Calculated properties

two-atom system of uncharged O and Pb in free space, zero of energy at infinitely separated atoms, lowest electronic state obtained; scalar-relativistic CCSD(T) (remark: not checked against measurements; lacks spin-orbit coupling, which matters here); interaction energy (0.9 Å apart) 127.2 eV; interaction energy (1 Å apart) 79.76 eV; interaction energy (1.1 Å apart) 48.69 eV; interaction energy (1.2 Å apart) 27.85 eV; interaction energy (1.3 Å apart) 14.43 eV; interaction energy (1.4 Å apart) 5.967 eV
an isolated pair of neutral S and Nb atoms, lowest electronic state found, relative to the separate atoms; scalar-relativistic MP2 (remark: not checked against measurements); interaction energy (0.6 Å apart) 702.9 eV; interaction energy (0.7 Å apart) 435.7 eV; interaction energy (0.8 Å apart) 279.3 eV; interaction energy (0.9 Å apart) 178.7 eV; interaction energy (1 Å apart) 112.7 eV; interaction energy (1.1 Å apart) 71.03 eV
two-atom system of uncharged Kr and Ag in free space, zero of energy at infinitely separated atoms, lowest electronic state obtained; scalar-relativistic ωB97M-V (remark: not checked against measurements); interaction energy (1.3 Å apart) 52.93 eV; interaction energy (1.4 Å apart) 35.21 eV; interaction energy (1.5 Å apart) 23.52 eV; interaction energy (1.6 Å apart) 15.73 eV; interaction energy (1.8 Å apart) 7.060 eV; interaction energy (2 Å apart) 3.205 eV
two-atom system of uncharged Tc and I in free space, zero of energy at infinitely separated atoms, lowest electronic state obtained; scalar-relativistic LDA (remark: not checked against measurements); interaction energy (1.4 Å apart) 47.65 eV; interaction energy (1.5 Å apart) 30.16 eV; interaction energy (1.6 Å apart) 18.63 eV; interaction energy (1.8 Å apart) 5.168 eV; interaction energy (2 Å apart) -0.718 eV; interaction energy (2.2 Å apart) -3.043 eV
an isolated pair of neutral S and Ru atoms, lowest electronic state found, relative to the separate atoms; scalar-relativistic Hartree-Fock (remark: not checked against measurements); interaction energy (2 Å apart) -0.838 eV
two-atom system of uncharged Na and Ir in free space, zero of energy at infinitely separated atoms, lowest electronic state obtained; scalar-relativistic PBE0 (remark: not checked against measurements); interaction energy (0.25 Å apart) 8063.4 eV; interaction energy (0.3 Å apart) 5139.5 eV; interaction energy (0.35 Å apart) 3438.7 eV; interaction energy (0.4 Å apart) 2395.8 eV; interaction energy (0.45 Å apart) 1714.8 eV; interaction energy (0.5 Å apart) 1245.2 eV
two-atom system of uncharged Ag and Au in free space, zero of energy at infinitely separated atoms, lowest electronic state obtained; scalar-relativistic CCSD(T) (remark: not checked against measurements); interaction energy (1.5 Å apart) 33.83 eV; interaction energy (1.6 Å apart) 21.15 eV; interaction energy (1.8 Å apart) 7.105 eV; interaction energy (2 Å apart) 1.101 eV; interaction energy (2.2 Å apart) -1.269 eV; interaction energy (2.4 Å apart) -2.025 eV
two-atom system of uncharged Ga and Kr in free space, zero of energy at infinitely separated atoms, lowest electronic state obtained; scalar-relativistic MP2 (remark: not checked against measurements); interaction energy (0.35 Å apart) 4881.3 eV; interaction energy (0.4 Å apart) 3413.1 eV; interaction energy (0.45 Å apart) 2446.1 eV; interaction energy (0.5 Å apart) 1783.6 eV; interaction energy (0.6 Å apart) 1020.0 eV; interaction energy (0.7 Å apart) 571.9 eV
two-atom system of uncharged In and Pb in free space, zero of energy at infinitely separated atoms, lowest electronic state obtained; scalar-relativistic Hartree-Fock (remark: not checked against measurements); interaction energy (0.4 Å apart) 8762.9 eV; interaction energy (0.45 Å apart) 6144.0 eV; interaction energy (0.5 Å apart) 4463.0 eV; interaction energy (0.6 Å apart) 2524.8 eV; interaction energy (0.7 Å apart) 1471.8 eV; interaction energy (0.8 Å apart) 883.7 eV
two-atom system of uncharged Re and Au in free space, zero of energy at infinitely separated atoms, lowest electronic state obtained; scalar-relativistic Hartree-Fock (remark: not checked against measurements); interaction energy (0.45 Å apart) 7787.4 eV; interaction energy (0.5 Å apart) 5441.6 eV; interaction energy (0.6 Å apart) 2777.1 eV; interaction energy (0.7 Å apart) 1534.5 eV; interaction energy (0.8 Å apart) 885.6 eV; interaction energy (0.9 Å apart) 527.0 eV
two-atom system of uncharged N and Na in free space, zero of energy at infinitely separated atoms, lowest electronic state obtained; scalar-relativistic PBE0 (remark: not checked against measurements); interaction energy (1.3 Å apart) 6.796 eV; interaction energy (1.4 Å apart) 4.546 eV; interaction energy (1.5 Å apart) 2.509 eV; interaction energy (1.6 Å apart) 1.167 eV; interaction energy (1.8 Å apart) -0.195 eV; interaction energy (2 Å apart) -0.890 eV
two-atom system of uncharged Cl and Ca in free space, zero of energy at infinitely separated atoms, lowest electronic state obtained; scalar-relativistic CCSD(T) (remark: not checked against measurements); interaction energy (1.8 Å apart) 0.806 eV; interaction energy (2 Å apart) -2.298 eV